Simulation summary

According to DFT-PBEsol, Mn4Fe2GaGe (manganese iron gallium germanide) (Pmmm) has a v_t (polycrystal) of 3.184 km/s and a Debye temperature from elastic constants of 468.3 K.

According to DFT-PBEsol, BaAgNaSe2 (barium silver sodium selenide) (Cmme) (lattice parameters set to BaAgCuSe2 values) has a v_t (polycrystal) of 1.994 km/s and a Debye temperature from elastic constants of 233.4 K.

According to DFT-PBEsol, Al5As4Sb (I-4) has a v_t (polycrystal) of 3.097 km/s and a Debye temperature from elastic constants of 355.3 K.

At the DFT-PBEsol level, ThSnS3 (thorium tin sulfide) (P2_1/m) shows a v_t (polycrystal) of 2.247 km/s and a Debye temperature from elastic constants of 257.7 K.

At the MACE-MPA-0 (machine-learned potential) level, ZnCu2GeTe4 (Ama2) shows a v_t (polycrystal) of 1.772 km/s and a Debye temperature from elastic constants of 193.8 K.

At the DFT-PBEsol level, TiNi7 (P-6m2) shows a v_t (polycrystal) of 3.067 km/s and a Debye temperature from elastic constants of 463.1 K.

At the MACE-MPA-0 (machine-learned potential) level, Cd2GeSe4 (P1) shows a v_t (polycrystal) of 1.447 km/s and a Debye temperature from elastic constants of 155.9 K.

At the DFT-r2SCAN level, NbMn4Mo5 intermetallic (P4/mmm) (remark: doubtful) shows a v_t (polycrystal) of 2.415 km/s and a Debye temperature from elastic constants of 329.5 K.

At the DFT-r2SCAN level, MnMg3N2O (P4/mmm) shows a v_t (polycrystal) of 5.054 km/s and a Debye temperature from elastic constants of 749.4 K.

At the PET-MAD-S 1.6 (machine-learned potential) level, CuAg2NbS3Te (Cc) shows a v_t (polycrystal) of 1.596 km/s and a Debye temperature from elastic constants of 178.3 K.

At the DFT-PBEsol level, Sr2Pd2Ag intermetallic (C2/c) shows a v_t (polycrystal) of 1.802 km/s and a Debye temperature from elastic constants of 209.8 K.

According to DFT-PBEsol, UAsTe (P4/nmm) has a v_t (polycrystal) of 1.958 km/s and a Debye temperature from elastic constants of 226.1 K.

At the DFT-PBEsol level, K2LiAs (potassium lithium arsenide) (Cmcm) shows a v_t (polycrystal) of 2.091 km/s and a Debye temperature from elastic constants of 223.5 K.

At the DFT-PBEsol level, CaLi2Ga intermetallic (Fm-3m) shows a v_t (polycrystal) of 2.338 km/s, a Debye temperature from elastic constants of 289.8 K, a single-crystal elastic constant C11 of 57.34 GPa, a single-crystal elastic constant C12 of 21.14 GPa, a single-crystal elastic constant C13 of 16.31 GPa and a single-crystal elastic constant C33 of 61.46 GPa.

At the DFT-PBEsol level, LiYbTe2 (lithium ytterbium telluride) (Imma) shows a v_t (polycrystal) of 2.019 km/s and a Debye temperature from elastic constants of 223.4 K.

According to DFT-PBEsol, MnFe5Cd4 (P4/mmm) (remark: doubtful) has a v_t (polycrystal) of 2.648 km/s and a Debye temperature from elastic constants of 364.3 K.